First-principles data

Task: estimate the r2SCAN meta-GGA result for defect complex of an oxygen vacancy and an added nitrogen atom near the a-HfO2/a-InGaZn4O7 heterointerface (6.7 Å deep in a-InGaZn4O7, measured from interface 1) (remark: one site in one model; a metastable level in HSE06; the glass itself may hold the carrier; includes a wider rearrangement of the stack; the same calculation in HSE06 missed its lab check).
Answer: ε(+1/0) − E_VBM, a-InGaZn4O7 0.70 eV

Task: estimate the TASK result for V_O near the a-Al2O3/a-InGaZn4O7 interface (at a depth of 3.9 Å in amorphous Al2O3 from interface 2, 4-fold coordinated by Al) (remark: one site in one model; one charge is only metastable; the same calculation in HSE06 missed its lab check).
Answer: ε(+1/0) − E_VBM, a-InGaZn4O7 2.90 eV